According to rVV10, HP1-SiS2 (under an applied pressure of 4 GPa) has a wavenumber of the lowest-lying optical phonon at the Brillouin zone centre (negative if imaginary) of 95.63 cm-1.
At the LDA level, tetragonal Ag2ZnPbTe4 (space group I-4, tetragonal) shows a wavenumber of the lowest-lying optical phonon at the Brillouin zone centre (negative if imaginary) of 32.29 cm-1.
According to GGA-PBEsol, tetragonal LaRh2Zn4 (space group I4/mmm, tetragonal) has a wavenumber of the lowest-lying optical phonon at the Brillouin zone centre (negative if imaginary) of 71.86 cm-1, a 300 K lattice-scattering resistivity in the basal plane of 25.13 micro-ohm cm, an e-ph resistivity at 300 K (I ∥ c) of 47.21 micro-ohm cm, a λep of 0.443 and an electron mean free path λ (300 K) of 5.393 nm.
According to GGA-PBEsol, BaAl2S4 (space group Ama2) has a wavenumber of the lowest-lying optical phonon at the Brillouin zone centre (negative if imaginary) of -50.60 cm-1, an average ε∞ of 4.679 and an isotropically averaged refractive index n(λ → ∞) of 2.163.
According to r²SCAN, tetragonal Hg5Zn2Te7 (space group I-4m2, tetragonal) has a wavenumber of the lowest-lying optical phonon at the Brillouin zone centre (negative if imaginary) of 14.78 cm-1, a lattice thermal conductivity (κxx + κyy + κzz)/3 at 300 K of 1.070 W/(m K), a lattice thermal conductivity perpendicular to the c axis at 300 K of 1.227 W/(m K) and a directionally averaged lattice thermal conductivity at 300 K without isotope scattering of 1.075 W/(m K).
At the PET-MAD-S 1.6 (machine-learned potential) level, cubic Ti3Sb (space group Pm-3n, cubic) shows a wavenumber of the lowest-lying optical phonon at the Brillouin zone centre (negative if imaginary) of 94.13 cm-1.
At the GGA-PBEsol level, InGaAl2N4 (space group R-3m) (-3% uniaxial strain along [0001]) shows a wavenumber of the lowest-lying optical phonon at the Brillouin zone centre (negative if imaginary) of 114.4 cm-1, a lattice thermal conductivity (κxx + κyy + κzz)/3 at 300 K of 12.08 W/(m K), a lattice thermal conductivity perpendicular to the c axis at 300 K of 13.01 W/(m K), a κL along the c axis at 300 K of 10.22 W/(m K) and a directionally averaged lattice thermal conductivity at 300 K without isotope scattering of 12.13 W/(m K).
According to MACE-MPA-0 (machine-learned potential), orthorhombic Ca2CoNiIn4 (space group Amm2, orthorhombic) has a wavenumber of the lowest-lying optical phonon at the Brillouin zone centre (negative if imaginary) of 67.30 cm-1.